Calculated properties

## Ba2PtAl(11-20) surface (R3m, no. 160), film 8.9 angstroms in thickness
HSE06 results
average DOS within approximately ±0.2 eV of the Fermi level: 0.539 states/eV per atom

## 1T-SiTe2 (P-3m1, no. 164), Cu_{Si}, 1/9 substitution
LDA results
remark: doubtful: it includes the strain energy of another functional's geometry
substitutional energy: 0.48 eV

## hexagonal WSi2 (P6222), La substituting for W, 1 in 9
r2SCAN+rVV10 results
substitutional energy: 4.31 eV

## ZrTaC2 (P3m1, no. 156), Pb_{Ta} (site 2 of 3), 1/9 substitution
r2SCAN+SOC results
average DOS within approximately ±0.4 eV of the Fermi level: 0.269 states/eV per atom

## Ti4N3 (Cmmm, no. 65), Ti_{i}^{×}, N-rich limit, 28-atom supercell
HSE06 results
remark: doubtful: it includes the strain energy of another functional's geometry
defect formation enthalpy ΔHf: 10.33 eV

## Cu2SiO3(110) surface (Cmc21, no. 36), film 14.0 angstroms in thickness
LAK results
electron affinity (EA): 4.61 eV

## TiSiC2 (P3m1)
HSE06 results
calculated band-gap energy: 1.73 eV

## In2PbCl2Br2 (P-1, no. 2), Sn_{Pb}, 1/5 substitution
rVV10 results
substitutional energy: 0.33 eV